compound & symmetry & theory & result \\
\hline
BaSrHf2O6 & R3 & r2SCAN meta-GGA & frequency of the lowest Γ-point optical mode (negative values denote imaginary frequencies) 103.5 cm-1; ε$_∞$ (isotropic average) 3.732; static refractive index n(0) averaged over directions 1.932; linear birefringence (e-ray index minus o-ray index) -0.078 \\
ScTi2N3 & P-3m1 & PET-MAD-S 1.6 (machine-learned potential) & frequency of the lowest Γ-point optical mode (negative values denote imaginary frequencies) 209.3 cm-1 \\
TiS & P-62m & SevenNet-0 (machine-learned potential) & frequency of the lowest Γ-point optical mode (negative values denote imaginary frequencies) -116.1 cm-1 \\
GaAl3N3As & P3m1 & rVV10 & frequency of the lowest Γ-point optical mode (negative values denote imaginary frequencies) 43.89 cm-1 \\